| Compound | Space group | Functional | Result |
|---|---|---|---|
| monoclinic Ca₃Hf₂ZrAs₆ | #12 | DFT (r2SCAN) | mean Bader charge on calcium atoms 1.41 e; mean Bader charge on hafnium atoms 1.89 e; mean Bader charge on zirconium atoms 1.85 e; mean Bader charge on arsenic atoms -1.65 e |
| tetragonal Ba₅SbP₂ | #140 | r2SCAN+rVV10 | mean Bader charge on barium atoms 1.17 e; mean Bader charge on antimony atoms -1.96 e; mean Bader charge on phosphorus atoms -1.87 e |